Q: What does HISS give for V_Si near the SiO2/Si0.75Ge0.25(001) interface (Si0.75Ge0.25 strain-relaxed) (z = 7.9 Å into Si0.75Ge0.25, with z = 0 at interface 1, site surrounded by 1 Ge and 3 Si nearest neighbours) (remark: one site in one model; one charge is only metastable; the same calculation in HSE06 missed its lab check)?
A: The transition level above valence band of Si0.75Ge0.25 (+2/+1) is -0.20 eV.